formula	space group	functional	remark	enthalpy of formation [eV per atom]
WMoS$_{3}$O	#74	TPSS	doubtful: it includes the strain energy of another functional's geometry	-0.6
SnGe3O8	C2	WC	doubtful: it includes the strain energy of another functional's geometry	-1.5
Pb$_{6}$TeS$_{2}$Se$_{3}$	#8	DFT (PBE)	-	-0.5
Pt$_{2}$S$_{2}$SeTe	#156	rVV10	-	0.0